First-principles data

Within r2SCAN+rVV10, a single W adatom on one layer of pseudomorphic Zn on Cu(111) (remark: functionals disagree on its spin; the added element's arrangement is assumed) is found to have a distance to the nearest Zn atom (at the easiest hop's saddle) of 2.55 Å, a height above the clean surface's outermost atom (at the easiest hop's saddle) of 1.89 Å, a Bader charge (at the easiest hop's saddle) of 0.10 e and a magnitude of its Hirshfeld spin moment (at the easiest hop's saddle) of 3.57 μB.
an isolated Al adatom on Al(111) with in-surface Zn at a concentration of 1/4 ML was studied in r2SCAN+rVV10 (remark: the added element's arrangement is assumed), where its distance to the nearest Zn atom (at its lowest site) equals 2.51 Å, its height above the clean surface's outermost atom (at its lowest site) equals 1.81 Å and its magnitude of its Hirshfeld spin moment (at its lowest site) equals 0.00 μB.